Calculated properties

* amorphous oxide of Ga and Zn in the atomic ratio 2:1, O atom (bonded to 2 Ga and 1 Zn; 2.32 Å from the defect) at an O vacancy with one H 2.3 Å away (charge -1; as H on metal; the missing O was bonded to 2 Ga and 1 Zn; the metals nearest to the vacant site are Zn at 1.2 Å, Ga at 1.7 Å, Ga at 2.5 Å, Ga at 3.0 Å and Ga at 3.1 Å): HSE06 on r2SCAN geometries (remark: such values missed their lab check; a learned potential made the glass; metals trap two of the electrons; the sign means little, as η is near 1) NQCC C_Q for ¹⁷O 4.88 MHz
* carbon in Fd-3m, No. 227, complex formed by substitutional Be and the H interstitial, charge 0, Cs symmetry, atom: the defect's Be, with 1 H and 4 C as neighbours: r2SCAN (remark: may depend on the cell's size and k-points) maximum eigenvalue of the atom's 3×3 on-site Hessian block (all other atoms frozen) 39.3 eV/Å², middle eigenvalue of the on-site force-constant matrix with all other atoms held fixed 30.6 eV/Å², on-site force constant along the softest direction (all other atoms fixed) 9.22 eV/Å²
* bare GaAs(110), C atom (bonded to 2 H, C and Ga; C-C 1.53 Å, C-Ga 2.06 Å) of intact adsorbed GaEt3, coverage 0.74 per nm²: PBEsol ΔSCF on r2SCAN+rVV10 geometries (remark: its lab check passed, but had no case like this; at best metastable, as a reacted form is lower) C 1s binding energy (referenced to the vacuum level of the adsorbate-free surface, calibrated to one measured line) 288.46 eV
* bare Ir(111), surface Ir atom (bonded to 9 Ir, and to N of the adsorbate; 0.2 Å above the adsorbate-free surface's top heavy atom; one of 2 alike) beside intact adsorbed Zr(NEtMe)4, coverage 0.63 per nm²: r2SCAN on r2SCAN+rVV10 geometries Bader effective charge of iridium in the ground state 0.13 e, Bader atomic charge q(Ir) in the core-hole final state, hole charge counted -0.03 e
* second transition state in the aqueous cleavage of the Si-C bond of SiF3-C≡CH (a cluster model of a low-k film, as made or after a plasma) by water, 3 further explicit waters, in pure water, associative path; at this point: H transfer: B3LYP-D4/C-PCM length of the Si–C bond to the leaving group 1.840 angstrom, imaginary frequency magnitude 475 cm⁻¹
* gallium nitride, complex formed by Ga-site Al and Ga-site Li, spin state with total moment 3 μB for defect charge +1 and 2 μB for defect charge 0: r2SCAN + one-dimensional multiphonon theory with HSE06 coupling (remark: the same atoms are lower as another defect; the spin is unsure; the carrier changes its orbital on the way; one charge would lose its carrier to a band; from an extrapolated curve; such values missed their lab check badly, and real capture can be far faster) direct NMP hole capture cross section, 300 K, charge state 0 8.3e-18 cm²
* 4H-silicon carbide, Si-site Y, at the k site of Si, total magnetic moment 1 μ_B for q = 0 and 0 μ_B for q = -1: HSE06 (remark: such values missed their lab check) emission linewidth at 0 K for electron capture by the 0 charge state 0.37 eV
* C-type lanthanum oxide, La-site Ag, 24d Wyckoff site with 6 oxygen neighbors, average site–O distance 2.45 Å: r2SCAN with HSE06 band edges (remark: a charge may not be stable) ZPL (e⁻ capture at q = -1) 3.02 eV, Franck–Condon relaxation energy on electron trapping by the -1 charge state 1.26 eV, average vibrational quantum for electron capture by a centre of charge -1 48 meV, lower bound on the Huang–Rhys factor S for electron capture in charge state -1 26.1, classical energy barrier to non-radiative electron capture by the defect in charge state -1 0.62 eV, emission linewidth at 300 K for electron capture by the -1 charge state 0.68 eV
* (011)-twinned MnP-type NiSi with Si replaced by Co at the twin boundary, boundary loaded with 3.01 solute atoms per nm²: r2SCAN + Landauer transport (remark: this method missed its lab check on pure metals' clean boundaries; the solute hardly binds there; the solute's site lies off the boundary plane; what a magnetic solute adds depends strongly on the functional; may not be converged) specific resistance, ↑ spin channel only 6.04 fΩ m², specific resistance for spin-down electrons 5.26 fΩ m²
* ligand-exchange pathway from WO2Cl2 + SiH(CH3)3 to WH(O)2Cl + SiCl(CH3)3 in the gas phase: transition-state theory with Eckart tunneling on CCSD(T)//ωB97X-D3(BJ) (remark: not checked against measurements; its basis overbinds saddles with such heavy atoms, so the barrier is probably too low) log₁₀ of the second-order rate constant (cm³ molecule⁻¹ s⁻¹) in the infinite-pressure limit at 100 °C -25.7, log₁₀ of the second-order rate constant (cm³ molecule⁻¹ s⁻¹) in the infinite-pressure limit at 200 °C -23.4, log₁₀ of the second-order rate constant (cm³ molecule⁻¹ s⁻¹) in the infinite-pressure limit at 300 °C -21.9, log₁₀ of the second-order rate constant (cm³ molecule⁻¹ s⁻¹) in the infinite-pressure limit at 400 °C -20.9
* zinc oxide, Zn-site Cr, orientation-averaged, defect charge +2, spin moment 2 μB, concentration 1·10²⁰ cm⁻³, neglecting scattering by free electrons and holes: r2SCAN + T-matrix and Boltzmann transport (remark: this method missed its lab check on dopants that give free carriers; the defect's scattering is probably a little low; leaves out scattering by the defect's spin or reorientation) 300 K lattice thermal conductivity with phonon MFPs boundary-limited to 20 nm 9.21 W/(m K), 300 K lattice thermal conductivity with phonon MFPs boundary-limited to 100 nm 17.0 W/(m K), 300 K lattice thermal conductivity with phonon MFPs boundary-limited to 1000 nm 27.1 W/(m K)
* a-InGaZnO (In:Ga:Zn = 2:1:2), Zn atom (bonded to 4 O at 1.89 to 2.06 Å), pristine, quenched model 5: HSE06 on r2SCAN geometries (remark: such values missed their lab check; a learned potential made the glass) electric quadrupole interaction constant C_Q(⁶⁷Zn) -25.7 MHz
* a-InGaZnO (In:Ga:Zn = 1:3:2), O atom (bonded to 2 Ga and 1 Zn; 3.46 Å from the defect) at interstitial H (charge +1; as a hydroxyl; nearest metals Ga at 2.5 Å, Ga at 2.5 Å, Ga at 3.3 Å, Zn at 3.4 Å and Ga at 3.5 Å): HSE06 on r2SCAN geometries (remark: such values missed their lab check; a learned potential made the glass) NQCC C_Q for ¹⁷O 5.72 MHz
* tungsten carbide in P-6m2, No. 187, Ti diffusing by the vacancy mechanism, W sublattice, paired with V_W, rich limits at the elemental references or the onset of spontaneous vacancy formation, other compounds not considered: r2SCAN (remark: this method missed its lab check; may not be converged with the cell's size; diffusion in real samples may be far faster) activation energy of diffusion with equilibrium vacancies, W-rich 9.96 eV, activation energy of diffusion with equilibrium vacancies, C-rich 9.50 eV
* uncovered (110) face of tantalum, C atom (in CH3; bonded to 3 H, and to 3 Ta of the surface) of the adsorbed product of the step GaMe3 → GaMe2* + Me*, surface coverage 0.81 nm⁻²: r2SCAN ΔSCF on r2SCAN+rVV10 geometries (remark: its lab check passed, but had no case like this; the product may have lower forms) C 1s core-level binding energy relative to EF (calibrated against one experimental peak) 284.22 eV
* Mo(110), with half a layer of O in threefold hollows (2×1), band of the in-plane vibration of H bonded to three Mo (mixed with the up-and-down vibration of H bonded to three Mo; the higher in wavenumber of 2 such; one mode per cell) at the reacting site after the step H2S → SH* + H* (H2S dissociates at a bond to H), 1.1 nm² cell: PBEsol (remark: not checked against measurements; the product may have lower forms) IR intensity per cell with the field normal to the surface 0.6 km/mol
* N vacancy close to the Si3N4/Al0.25Ga0.75N interface for the two polar orientations of Al0.25Ga0.75N, 1.4 Å into the Al0.25Ga0.75N from interface 1, the metal face, (0001), of Al0.25Ga0.75N against Si3N4, site bonded to 4 Ga: TASK (remark: one site in one model; a metastable level in HSE06; the same calculation in HSE06 missed its lab check) +3/+2 trap level above the Al0.25Ga0.75N valence band edge 0.24 eV
* one gallium atom incorporated on the silicon sublattice of TiSi at 3.4 Å below the Si/Ti-terminated (210) face, in the b < c < a setting: r2SCAN+rVV10 on rescaled rev-vdW-DF2 geometries (remark: the same calculation in rev-vdW-DF2 missed its lab check on pure metals) substitution energy of Ga for Si (Ga referenced to gas-phase GaH3 minus 3/2 H2, Si to solid Si) -0.92 eV, ΔE_seg (this site minus the equivalent site at 5.0 Å depth) 0.08 eV
* aminated monoclinic HfO2(001), with 3.8 bridging NH2 and 3.8 bridging OH per nm², then modified (added HCl: 5.7 per nm²), recoil ejection of NH4 from the surface, 1.06 nm² cell at 0 K, NH4 (no covalent bonds to the surface, N 0.54 Å under the highest atom) kicked as a whole along the outward normal: HSE06 on r2SCAN geometries (remark: not checked against measurements; it's an ion on the surface but leaves neutral, so this includes moving an electron) unrelaxed removal energy of neutral NH4 (all atoms fixed) 5.66 eV
* indium phosphide, P-site Ga, charge +3, spin 1/2, about Cs symmetry, nucleus: P with 4 In at 2.54 to 2.56 Å, 7.23 Å from the atom with the most spin, mean of 2 alike: HSE06 (remark: this charge is never the stable one; the isotropic part lacks core polarization) isotropic ³¹P hyperfine coupling constant 19.2 MHz, axial hyperfine parameter b of phosphorus-31 (with A∥ = a + 2b) 5.94 MHz
* a C dangling bond (backed by three Si, a C adatom over a second-layer C) near the interface of SiO2 on the polar faces of 4H-SiC, 0.5 Å into the amorphous SiO2 from interface 1, the Si face, (0001), of 4H-SiC against SiO2, total charge 0, reaction: among the atoms of C• + H2O, a step that breaks Si-C and O-H and forms C-H: RPBE (remark: one path at one site in one model; the start is hardly a minimum; not checked against measurements) IS energy referenced to the separated reactants, neutral dangling bond and gas-phase H2O 0.70 eV
* MgO(111) pre-hydroxylated to 13.1 bridging OH/nm², with 6.6 OH/nm² subsequently displaced by Br, reaction OH(surface) + HBr(g) → Br(surface) + H2O(g), periodic surface cell, 0.92 nm² in area: HSE06//r2SCAN+rVV10 (remark: not checked against measurements; a rebuilt layer, which a real surface needn't reach) mean ΔE_rxn from zero up to this coverage 0.25 eV, mean ΔE_rxn from 3.3 nm⁻² up to this coverage 0.60 eV
* gaseous Ta(NtBu), name: (tert-butylimido)tantalum: G0W0@ωB97X-D3(BJ)//ωB97X-D3(BJ) (remark: not checked against measurements) IE of occupied level 1, numbered from the top with degenerate levels merged 6.8 eV, IE of occupied level 2, numbered from the top with degenerate levels merged 6.9 eV, IE of occupied level 3, numbered from the top with degenerate levels merged 7.4 eV, IE of occupied level 4, numbered from the top with degenerate levels merged 9.6 eV, IE of occupied level 5, numbered from the top with degenerate levels merged 12.2 eV, IE of occupied level 6, numbered from the top with degenerate levels merged 12.5 eV
* SiO2 on biaxially strained Si0.75Ge0.25(001) (in-plane lattice constant of Si), Si dangling bond (backed by two Si and one Ge, a model of the Pb1 centre) near the interface, 1.0 Å into the Si0.75Ge0.25 from interface 1, total charge 0, reaction: Si-F + H2O → Si-OH + HF: HSE06 (remark: one path at one site in one model; a higher saddle may be missing; not checked against measurements) TS energy vs. isolated neutral passivated site + H2O(g) 1.42 eV